First-principles data

Q: What does r2SCAN meta-GGA give for Os₂GdSi₂ in I4/mmm, tetragonal?
A: The R at λ = 450 nm is 39 %, the R at λ = 550 nm is 38 %, the R at λ = 633 nm is 38 % and the R at λ = 650 nm is 39 %.